At the RPBE level, Ru substituting for Ni at the Σ5 (310)[001] symmetric tilt grain boundary in NiAl with the CsCl structure (one solute atom per 0.78 nm²) (remark: not checked against measurements) shows a solute segregation energy to the energetically preferred site from a substitutional site in bulk NiAl (negative if bound) of -0.30 eV.